First-principles data

Formula	Symmetry	Case	Theory	Result
PbAgSeF	P4/nmm	+2% biaxial strain in the (001) plane, other dimensions held	HSE06	theoretical band gap E_g 1.89 eV
intermetallic Fe4Pd3Ni	I4/mmm	-	PBEsol+DMFT	max. long-lived d moment (PM state) 2.589 Bohr magnetons; maximum equal-time d-shell moment 2.795 Bohr magnetons
CdAu2GeTe4	I-42m	-	PBEsol	cell volume per atom 31.2 Å3/atom
CoNiAl2	Fm-3m	-	AM05	lowest optical-branch frequency at the BZ center (negative for an imaginary mode) 195.5 cm-1